DFT results

When NiAuAl (I4mm) is calculated with DFT (r2SCAN), the average volume per atom is 13.7 Å3/atom.